Simulation summary

The reaction O-H* + Ru(cymene)(chd) → O-Ru(chd)(cymene·H)* (Ru(cymene)(chd) = (1,3-cyclohexadiene)(p-cymene)ruthenium) at a full inhibitor layer of acetic acid (bound by AcOH + OH* → C2H3O2* + H2O; 0.7 per nm²) on methyl-terminated amorphous SiO₂ with residual OH (2.8 Si-CH₃ and 1.4 OH per nm²), a model of SiOCH (1.45 nm² cell) was studied in ωB97M-V//r2SCAN+rVV10 (remark: not checked against measurements; an unconfirmed saddle; one patch of a glass that a learned potential made; the slab may have a lower form), where its apparent barrier (transition state vs. separated reactants) equals 1.74 eV, its energy barrier with respect to the adsorbed state equals 2.63 eV and its change in transition-state energy due to the inhibitor (inhibited − uninhibited, most favorable site on each) equals 0.71 eV.